Simulation summary

cubic perovskite rubidium tantalate
functional: r2SCAN+rVV10
net spin moment: 0.0 μ_B/atom

Al₅MoB₃C (space group P3m1)
functional: r2SCAN
net spin moment: 0.0 μ_B/atom

FeBaOSI (space group C2/m)
functional: r2SCAN
net spin moment: 0.0 μ_B/atom

Ti2Nb7Se (space group C2/m)
functional: r2SCAN
net spin moment: 0.1 μ_B/atom

manganese(II) oxide (space group Pa-3)
functional: r2SCAN
net spin moment: 0.0 μ_B/atom

hexagonal C40 titanium disilicide
functional: PBE
net spin moment: 0.0 μ_B/atom

Ga₆Ni₂Fe₄Gd (space group Immm)
functional: r2SCAN
net spin moment: 0.0 μ_B/atom

ScPtGa4 (space group Cmcm)
functional: r2SCAN
net spin moment: 0.0 μ_B/atom

Fe₂CeB₆ (space group Immm)
functional: PBE
net spin moment: 0.0 μ_B/atom

EuMg2 (space group P6/mmm)
functional: PBE
net spin moment: 0.0 μ_B/atom

ZrFeCsSe₃ (space group Cmcm)
functional: r2SCAN+rVV10
net spin moment: 0.5 μ_B/atom

NaEu2Cl6 (space group P-3)
functional: r2SCAN
net spin moment: 1.4 μ_B/atom

WNbO₅Cl (space group P2₁)
functional: r2SCAN+rVV10
net spin moment: 0.0 μ_B/atom

SrCd2I6 (space group P-31m)
functional: r2SCAN+rVV10
net spin moment: 0.0 μ_B/atom

titanium oxyfluoride (space group P3₁21)
functional: PBE
net spin moment: 0.0 μ_B/atom

AuRbO₂ (space group Cmcm)
functional: r2SCAN
net spin moment: 0.0 μ_B/atom

Mg3NiAs2 (space group P-3m1)
functional: r2SCAN
net spin moment: 0.0 μ_B/atom

TiLu₂O₅ (space group Pnma)
functional: HSE06
net spin moment: 0.0 μ_B/atom

Heusler InPd₂Dy
functional: PBE
remark: 4f moments left out
net spin moment: 0.0 μ_B/atom

YCa₄SbAs₂ (space group I4/mcm)
functional: PBE
net spin moment: 0.0 μ_B/atom

Pd₃La₃AsP₂ (space group P6₃/mmc)
functional: r2SCAN
net spin moment: 0.0 μ_B/atom

Pb₆C₂₄ClF₁₁ (space group P1)
functional: r2SCAN+rVV10
net spin moment: 0.0 μ_B/atom

lanthanum sulfide iodide (space group P6₃mc)
functional: r2SCAN+D4
net spin moment: 0.0 μ_B/atom

tetragonal GaNiCo₂ (space group I4/mmm)
functional: r2SCAN
net spin moment: 1.0 μ_B/atom

ReNaOCl₄ (space group P1)
functional: r2SCAN+rVV10
net spin moment: 0.0 μ_B/atom

BaCsCl₃ (space group Pm-3m)
functional: r2SCAN0
net spin moment: 0.0 μ_B/atom

Zr₆B₂S₇ (space group P-31m)
functional: PBE
net spin moment: 0.0 μ_B/atom

Mn2(BO3)(CO3) (space group P-1)
functional: r2SCAN
net spin moment: 0.0 μ_B/atom

uranium dodecaboride (space group Fm-3m)
functional: PBE
net spin moment: 0.0 μ_B/atom

Ga₅Dy₂Ge₇ (space group P1)
functional: r2SCAN
remark: 4f moments left out
net spin moment: 0.0 μ_B/atom

PrRh6B2C (space group I4/mmm)
functional: r2SCAN+rVV10
remark: 4f moments left out
net spin moment: 0.0 μ_B/atom

CoCsF₃ (space group P6₃/mmc)
functional: r2SCAN+U
remark: the magnetic order is undecided
net spin moment: 0.6 μ_B/atom